Task: estimate the HSE06 result for tetragonal CuCeSbF (space group #129).
Answer: calculated energy gap 0.00 eV